DFT results

With RPBE//rev-vdW-DF2, we obtain for an adlayer of atomic N on Si-terminated C49-TiSi2(021) (axes a < c < b) (1.36 nm² cell) (remark: not checked against measurements; the surface itself rearranges) a ΔE$_f$ per adsorbate at 9.6 nm^-2 vs. N$_2$(g), mean of -0.49 eV.
With rev-vdW-DF2, we obtain for an adlayer of atomic Br on Mo(111) (1.2 nm² cell) (remark: the surface itself rearranges) a ΔE$_f$ per adsorbate at 12.5 nm^-2 vs. Br$_2$(g), mean of -1.73 eV.
Calculations on the CH$_3$O* adlayer on Mo–Si-terminated tetragonal MoSi$_2$(110) (periodic surface cell of 1.25 square nanometres) with rev-vdW-DF2 (remark: not checked against measurements; the surface itself rearranges) yield an integral formation energy per adsorbate at 9.6 nm⁻² coverage, vs. CH$_4$(g), H$_2$O(g) and H$_2$(g) of 0.54 eV.
With rev-vdW-DF2, we obtain for NH$_2$ overlayer on Ru(0001) (periodic surface cell of 1.02 square nanometres) (remark: the surface itself rearranges; at best metastable in rev-vdW-DF2; lies above a mixture of thinner and denser layers in rev-vdW-DF2) an integral formation energy per adsorbate at 14.7 nm⁻², NH$_3$(g)/H$_2$(g) references of 0.20 eV.
Calculations on an adlayer of NH2 on Ir(211) (1.09 nm² cell) with rev-vdW-DF2 (remark: the surface itself rearranges; at best metastable in rev-vdW-DF2) yield an integral formation energy per adsorbate at 17.4 nm⁻², NH$_3$(g)/H$_2$(g) references of 0.40 eV.